Calculated properties

According to LDA on r2SCAN+rVV10 geometries, a free-standing (111) film of 2 cation layers cut from monoclinic (P21/c) HfO2 (bare) (remark: not checked against measurements) has a surface energy σ (mean of both faces) of 1.61 J m⁻², a total energy relative to the bulk m-phase (P21/c) of 1224.9 meV per cation and a size of the vacuum-level shift from one face to the other of 0.00 eV.
At the r2SCAN+rVV10 level, an unsupported 5-cation-layer Hf<sub>0.5</sub>Zr<sub>0.5</sub>O<sub>2</sub> (101) slab cleaved from the tetragonal P42/nmc phase (Miller indices referred to a 3.6 × 3.6 × 5.2 Å cell, alternating Hf and Zr planes, under +3% biaxial strain, clean surfaces) (remark: not checked against measurements; it may have no barrier to the lower form; only metastable) shows a surface energy σ (mean of both faces, relative to the equally strained crystal) of 1.62 J m⁻², a formation energy from unstrained monoclinic (P21/c) bulk of 618.8 meV per cation, an E<sub>rel</sub> with respect to the lowest minimum located for this film of 19 meV per cation and an electron potential energy in vacuum outside the positive polar surface minus that outside the negative one of -0.11 eV.
According to LDA on r2SCAN+rVV10 geometries, a Pca2_1 ZrO<sub>2</sub> (011) slab in vacuum (12 cation layers) ([001] polar axis, 1×2 in-plane supercell, 1 extra O²⁻ on the positive surface and 1 missing from the negative surface per 76 Å²) (remark: not checked against measurements) has a surface energy σ (mean of both faces) of 1.69 J m⁻², a total energy relative to the bulk m-phase (P21/c) of 373.5 meV per cation, an energy of the parent bulk crystal relative to the bulk monoclinic (P21/c) phase of 40.1 meV per cation and an electron potential energy in vacuum outside the positive polar surface minus that outside the negative one of -0.11 eV.